DFT results

formula, case, theory, remark, result
"missing O atom with 2 F atoms added, near the boundary of amorphous Al2O3 on amorphous InGaZnO4", "z = 2.0 Å into amorphous Al2O3, with z = 0 at interface 2", r2SCAN meta-GGA, one site in one model; not checked against measurements, binding energy (positive if bound) relative to 2 free F atoms (charge 0 before and after) 11.97 eV
O vacancy with added 2 F near the interface of amorphous SiO2 on amorphous InGaZnO4 (model 2), "z = 1.3 Å into amorphous InGaZnO4, with z = 0 at interface 2", HISS, one site in one model; not checked against measurements, binding energy (positive if bound) relative to 2 free F atoms (charge 0 before and after) 9.94 eV; binding energy (positive if bound) relative to 2 free F atoms (Fermi level at the CBM of amorphous InGaZnO4) 9.94 eV